Calculated properties

Formula  Case  Theory  Remark  Result
β-Si3N4(0001) with 6.0 NH2 and 6.0 NH per nm²  etch step (*N)2(*NH)SiF + HCl(g) → (*N)2SiClF···*NH2 (HCl adding across the Si-N back bond (to *NH)), 1.50 nm² cell  ωB97M-V//r²SCAN+rVV10 with a CCSD(T) cluster correction  not checked against measurements; a proton is already shared or passed in the adsorbed state  adsorption energy before reaction (negative if bound) -0.93 eV
(000-1) face of 4H-SiC with one hydrogen atom bonded to every surface carbon atom  etch step (*Si)3CH + CH3(g) → (*Si)3C• + CH4(g) (CH3• taking H), 0.98 nm² supercell  r²SCAN+rVV10  not checked against measurements; on the hexagonally stacked one of this polytype's two terraces  reactant adsorption energy (negative if bound) -0.11 eV; energy of reaction for infinitely separated reactants and products -0.29 eV; E(adsorbed products) − E(separated reactants) -0.42 eV; desorption energy E_des of the volatile product 0.13 eV
Cl/Si(100)-(2×1) with Cl-Si-Si-Cl dimers  etch step (*Si)2(*SiCl)SiCl + CF3(g) → (*Si)(*SiCl)SiCl(CF3) + *Si• (CF3• breaking the Si-Si back bond), 1.18 nm² supercell  HSE06-D3(BJ)//r²SCAN+rVV10 with a ωB97M-V cluster correction  not checked against measurements  reactant adsorption energy (negative if bound) -0.10 eV; ΔE (separated reactants → product) -0.03 eV
clean (110) facet of InAs  etch step *AsH + HF(g) → F (on 1 In) + *AsH-H (HF splitting its H-F bond; once the site has reacted with 1 HF), 1.57 nm² supercell  RPBE//r²SCAN+rVV10  not checked against measurements  reactant adsorption energy (negative if bound) -0.67 eV
OH-terminated α-cristobalite SiO2(101) with 4.9 OH nm⁻² as single silanols  reaction Si-O-H* + SiCl4 → Si-O-SiCl3* + HCl (next cycle's ligand exchange; following O-H* + SiCl4 → O-SiCl3* + HCl and then O-SiCl3* + H2O → O-SiCl2(OH)* + HCl and then O-SiCl2(OH)* + H2O → O-SiCl(OH)2* + HCl and then O-SiCl(OH)2* + H2O → O-Si(OH)3* + HCl; the grafted Si is bonded to one O of the surface), 1.63 nm² surface cell  rev-vdW-DF2//r²SCAN+rVV10  not checked against measurements  reactant adsorption energy (negative if bound) -0.42 eV; energy of reaction ΔEr (reactants and products both separated) -0.14 eV; ΔE from infinitely separated reactants to infinitely separated products for the best of the sites tested -0.53 eV; ΔE_rxn from separated reactants to products still adsorbed on the surface -0.52 eV; desorption energy of the gaseous byproduct 0.38 eV
unterminated amorphous InGaZnO4  reaction SiH(NMe2)3 → SiH(NMe2)2* + NMe2* (dissociative adsorption), 1.16 nm² surface cell  rev-vdW-DF2//r²SCAN+rVV10  not checked against measurements; includes a rearrangement of the surface; one patch of a glass that a learned potential made  reactant adsorption energy (negative if bound) -2.42 eV
clean InP(110) surface  reaction SiH4(g) → SiH3* + H* (dissociative adsorption; SiH3 goes to the P atom and H to the In atom) at two top atoms that face each other across a trough (bare In and bare P), 1.47 nm² surface cell  RPBE//r²SCAN+rVV10  not checked against measurements  reactant adsorption energy (negative if bound) 0.10 eV; product energy relative to the isolated reactants 0.25 eV
surface-fluorinated wurtzite ZnO(10-10), θ(F) = 11.9 nm⁻²  ligand transfer F* + WCl6 → Cl* + WFCl5, which hands Cl to a top Zn atom (originally bonded to 4 F and 1 O), surface unit cell of 1.34 nm²  RPBE//r²SCAN+rVV10  not checked against measurements; the surface is metastable, as it has a lower form  adsorption energy before reaction (negative if bound) 0.59 eV; reaction energy at infinite separation of both reactants and products -0.67 eV; reaction energy to the adsorbed products, referenced to the separated reactants, excluding desorption 0.91 eV; desorption energy of the product molecule -1.58 eV
diamond(100)-(2×1) surface whose dimer atoms each carry one F  etch step F(g) → F (on the site's own C), with the surface's C-C parted (the first reaction of F• near the C-C back bond of (*C)2(*CF)CF), surface unit cell of 1.01 nm²  HSE06-D3(BJ)//r²SCAN+rVV10 with a CCSD(T) cluster correction  not checked against measurements  adsorption energy before reaction (negative if bound) 0.02 eV; ΔE_rxn (separated reactants → product) 1.63 eV
hydroxylated rutile SnO2(110) with 4.7 on-top OH and 4.7 bridging OH per square nanometre  reaction OH* + HCOOH → O2CH* + H2O (surface group's replacement), surface cell area 1.29 nm²  r²SCAN+rVV10  not checked against measurements; sensitive to the slab's thickness  adsorption energy before reaction (negative if bound) -0.77 eV; E_rxn (separated products vs. separated reactants) 0.10 eV; E_rxn at the most stable site found (separated products vs. separated reactants) -0.19 eV; reaction energy to the adsorbed product state, referenced to the separated reactants, before desorption -0.75 eV; desorption energy E_des (gaseous product) 0.85 eV
otherwise clean GaP(001)-(2×4) with mixed dimers  reaction PH3(g) + Cl* → PH2* + HCl(g) (exchange with a surface group; the molecule's H atom bonds to the surface group's Cl atom, and the rest of the molecule stays on the surface) at a surface Ga atom, H on an adjacent P atom, 2.36 nm² surface cell  r²SCAN+rVV10  not checked against measurements  reactant adsorption energy (negative if bound) -0.75 eV; energy of reaction ΔEr (reactants and products both separated) 0.65 eV; ΔE_rxn from separated reactants to products still adsorbed on the surface 0.41 eV; desorption energy of the gaseous byproduct 0.24 eV
amorphous Al2O3 with 7.2 OH per nm²  reaction O-H* + ZnEt2 → O-ZnEt* + C2H6 (first ligand exchange), 1.11 nm² cell  rev-vdW-DF2//r²SCAN+rVV10  not checked against measurements; one patch of a glass that a learned potential made  adsorption energy before reaction (negative if bound) -0.83 eV; E_rxn (separated products vs. separated reactants) -1.78 eV; E_rxn at the most stable site found (separated products vs. separated reactants) -1.90 eV; reaction energy to the adsorbed product state, referenced to the separated reactants, before desorption -2.04 eV; desorption energy E_des (gaseous product) 0.26 eV
bare (100) surface of Si0.5Ge0.5, p(2×2) reconstructed with tilted dimers  etch step PF3(g) → F (on 1 Si) + PF2 (on 1 Ge) (PF3 breaking its P-F bond), 1.22 nm² supercell  rev-vdW-DF2//r²SCAN+rVV10  not checked against measurements; one random arrangement of the alloy  reactant adsorption energy (negative if bound) -0.66 eV; ΔE (separated reactants → product) -1.27 eV
SrF2(111)  ligand transfer F* + Hacac → acac* + HF, which hands acac to a top Sr atom (originally bonded to 7 F), 1.29 nm² cell  RPBE//r²SCAN+rVV10  not checked against measurements  adsorption energy before reaction (negative if bound) 0.10 eV; reaction energy at infinite separation of both reactants and products 1.18 eV; reaction energy to the adsorbed products, referenced to the separated reactants, excluding desorption 0.98 eV; desorption energy of the product molecule 0.19 eV
bare bixbyite Y2O3(111) surface  ligand transfer O* + COF2 → O-COF* + F*, which hands F to a top Y atom (originally bonded to 5 O), surface unit cell of 1.94 nm²  HSE06-D3(BJ)//r²SCAN+rVV10  not checked against measurements  adsorption energy before reaction (negative if bound) -2.24 eV; ΔE_rxn (separated reactants → product) -2.87 eV
LaF3(0001)  ligand transfer F* + AlCl3 → Cl* + AlFCl2, which hands Cl to a top La atom (originally bonded to 9 F), 1.33 nm² cell  RPBE//r²SCAN+rVV10  not checked against measurements  adsorption energy before reaction (negative if bound) -1.06 eV; reaction energy at infinite separation of both reactants and products -0.15 eV; reaction energy to the adsorbed products, referenced to the separated reactants, excluding desorption -1.63 eV; desorption energy of the product molecule 1.48 eV